Calculations on the polar Pca2₁ phase of Hf₀.₅Zr₀.₅O₂ with 3.12 cat.% Zn and compensating vacancies on 1.56% of O sites ((111) film at +2% biaxial strain, one quasi-random Zr16Hf15ZnO63 cell, uniform polarization reversal with the polar and spacer layers swapping roles) with r²SCAN (remark: not checked against measurements; another path to the same state is lower) yield a polarization switching barrier of 44.5 meV per formula unit.
Calculations on the polar Pca2₁ phase of ZrO₂ with 6.25 cat.% Tm and compensating vacancies on 1.56% of O sites (stress-free, one quasi-random Zr30Tm2O63 cell, uniform polarization reversal with oxygen crossing the cation planes, through Pbcm) with HSE06 on r2SCAN+rVV10 geometries (remark: not checked against measurements) yield a polarization switching barrier of 166.3 meV per formula unit.
Calculations on wz-Zn₀.₆₇Mg₀.₃₃O with In and compensating vacancies on 4.17% and 2.08% of the cation lattice sites, respectively (stress-free, one quasi-random Zn29Mg16In2O48 cell, uniform polarization reversal through the layered hexagonal structure) with r²SCAN (remark: not checked against measurements) yield a polarization switching barrier of 35.9 meV per formula unit, an energy offset of the reversed-polarization state from the starting state, without dopant migration of -0.1 meV per formula unit and a ferroelectric polarization Ps along c, half of the total reversal 2P_s of 75.5 μC/cm².
Calculations on magnesium- and hafnium-codoped wurtzite AlN, with 8.33% and 8.33% of cation sites occupied, respectively ((0001) film at 0% biaxial strain, one quasi-random Al40Mg4Hf4N48 cell, uniform polarization reversal through the layered hexagonal structure) with r²SCAN (remark: not checked against measurements) yield a polarization switching barrier of 329.3 meV per formula unit, an energy offset of the reversed-polarization state from the starting state, without dopant migration of 4.4 meV per formula unit and a ferroelectric polarization Ps along c, half of the total reversal 2P_s of 124.3 μC/cm².
With HSE06 on r2SCAN+rVV10 geometries, we obtain for the polar Pca2₁ phase of ZrO₂ with 3.12 cat.% Zn and compensating vacancies on 1.56% of O sites ((001) film at 0% biaxial strain, one quasi-random Zr31ZnO63 cell, uniform polarization reversal through the tetragonal structure) (remark: not checked against measurements) a polarization switching barrier of 29.8 meV per formula unit.
With HSE06 on r2SCAN+rVV10 geometries, we obtain for polar orthorhombic ZrO₂ (space group Pca2_1) with 6.25% of the cations replaced by Al and 3.12% of the anions replaced by H (stress-free, one quasi-random Zr30Al2O62H2 cell, uniform polarization reversal through the tetragonal structure) (remark: not checked against measurements) a polarization switching barrier of 40.2 meV per formula unit.
With LDA, we obtain for polar orthorhombic ZrO₂ (Pca2₁) with C on 1.56% of anion sites, charge-compensated by vacancies on 1.56% of O sites (stress-free, Zr32CO62 cell, uniform polarization reversal with the polar and spacer layers swapping roles) (remark: not checked against measurements) a polarization switching barrier of 28.5 meV per formula unit, an energy offset of the reversed-polarization state from the starting state, without dopant migration of 17.3 meV per formula unit and a ferroelectric polarization Ps along c, half of the total reversal 2P_s of 50.3 μC/cm².
With r²SCAN, we obtain for the polar Pca2₁ phase of ZrO₂ with 6.25 cat.% Ba and compensating vacancies on 3.12% of O sites ((001) film at -2% biaxial strain, one quasi-random Zr30Ba2O62 cell, lowest unconstrained path found for polarization reversal in 32 formula units) (remark: not checked against measurements; the path passes a structure below both polar states) a polarization switching barrier of 11.1 meV per formula unit.